Q: What does r2SCAN meta-GGA give for Zr substituting for Pb (Zr_Pb) in macedonite (lead titanate) (remark: the spin is unsure)?
A: The unpaired electrons (charge +2) is 0.0 and the unpaired electrons (charge +1) is 1.

Q: What does r2SCAN meta-GGA give for interstitial Li in borosilicate glass at 4 B : 15 Si (charge state q = 0, lowest-energy site per supercell, averaged over supercells) (remark: the glass is a bond-switching model; charge or spin leaves the guest in some cells)?
A: The Bader charge of Li is 0.92 e and the net spin moment is 1 μB.